Calculated properties

reaction Zr(N(CH3)2)2* + H* → Zr(N(CH3)2)* + HN(CH3)2* on Si-terminated ZrSi2(021) (axes c < a < b) / rev-vdW-DF2 (remark: this method missed its lab check; the saddle is only one stage's, and another may be higher; DFT didn't follow the whole path) / activation barrier from the separately adsorbed reactants: 1.11 eV
aqueous conversion of [Hf(HO2)(O2)(OH)3(H2O)]²⁻ (distorted pentagonal bipyramidal, singlet, ligand bound by 3 O, protonated at O) to [Hf(HO2)2(OH)4]²⁻ (octahedral, singlet, ligand bound by 2 O, protonated at O ×2), balanced by liquid water; ligand, in any protonation state: peroxide / LC-ωPBE-D3(BJ)/SMD//B3LYP-D4 with no outer waters (remark: not checked against measurements) / standard Gibbs energy change at 25 °C: -2.7 kJ/mol
rutile GeO2 in P42/mnm, interstitial N, in the lowest form on its migration path / HSE06 hybrid DFT (remark: not checked against measurements) / lowest principal value of the elastic dipole (positive if it expands the crystal) (charge -1, Fermi level at the valence band top): 9.7 eV / middle principal value of the elastic dipole (positive if it expands the crystal) (charge -1, Fermi level at the valence band top): 16.0 eV / highest principal value of the elastic dipole (positive if it expands the crystal) (charge -1, Fermi level at the valence band top): 35.8 eV
reaction Hacac* → acac* + H* on Sc/Si-terminated ScSi(010) (axes c < a < b), Hacac: acetylacetone (enol), acac: acetylacetonate / r2SCAN+rVV10//rev-vdW-DF2 (remark: the same calculation in rev-vdW-DF2 missed its lab check; the program warned about an electronic state) / activation barrier from the adsorbed reactant: 0.84 eV / energy of the transition state relative to the gas-phase reactant: -2.08 eV
amorphous In-Zn oxide (In:Zn = 1:2), O vacancy (charge +1; the missing O was bonded to 3 Zn; nearest metals Zn at 1.7 Å, Zn at 1.8 Å, Zn at 2.1 Å, Zn at 2.9 Å and Zn at 3.2 Å) / HSE06 hybrid DFT (remark: not checked against measurements; a learned potential made the glass; it may ionize in a larger cell) / energy relative to the mean of the two neighbouring charge states (positive if this form is never stable): 0.26 eV
Ge_Al defect 2.7 Å beneath the Al-terminated (110) surface of γ-TiAl, hkl relative to the axes of the 4-atom unit cell / RPBE on rescaled rev-vdW-DF2 geometries (remark: the same calculation in rev-vdW-DF2 missed its lab check on pure metals) / substitution energy (Ge taken from solid Ge, Al returned to solid Al): -0.10 eV / segregation energy (from the like site 5.5 Å deep, negative if this site is favored): 0.05 eV
the reaction (CH3)3CN* + O* → CH3C(CH2)(CH3)N* + OH* on Mo(111) / harmonic transition-state theory on RPBE//rev-vdW-DF2 / log10 of the forward rate constant in s⁻¹ (200 °C, per site at unit coverages): 3.1 / log10 of the forward rate constant in s⁻¹ (300 °C, per site at unit coverages): 4.7 / log10 of the forward rate constant in s⁻¹ (400 °C, per site at unit coverages): 5.8 / log10 of the backward rate constant in s⁻¹ (300 °C, per site at unit coverages): 7.6
aluminum in Fm-3m, cleavage fracture on a (111) plane decorated with Nb_Al substitutional defects, 3.63 Nb atoms/nm² (1 per 4 primitive surface cells), charge-neutral supercell, cleaved between atomic layers 2.30 Å apart / RPBE on rescaled r2SCAN geometries (remark: the same calculation in r2SCAN missed its lab check) / change in the relaxed work of separation per Nb atom (its segregation energy from the crystal to the new surface, negative if it embrittles): 0.37 eV / relative change in the relaxed work of separation (from the pure crystal's): 13.6 %